formula, system, method, remark, Arrhenius activation energy of the reaction from the adsorbed state (250 °C) [eV], log10 of the prefactor of the reaction from the adsorbed state in s⁻¹ (250 °C), log10 of the rate constant of the reaction from the adsorbed state in s⁻¹ (250 °C), log10 of the reverse rate constant in s⁻¹ (250 °C), "log10 of the forward rate per site in s⁻¹, ignoring the reverse reaction (250 °C)"
"methylated amorphous SiO2 (a model of SiOCH), with 2.8 Si-CH3 and 1.4 OH per nm²", "reaction O-H* + Ru(tmm)(CO)3 → O-Ru(CO)3(tmm·H)* (Ru(tmm)(CO)3 = tricarbonyl(trimethylenemethane)ruthenium), 1.45 nm² cell, gas at 10 Pa", transition-state theory on r²SCAN+rVV10, this method missed its lab check on sticking probabilities; one patch of a glass that a learned potential made; the saddle may be that of another motion; the slab may have a lower form, 1.05, 13.0, 2.9, 1.4, -5.6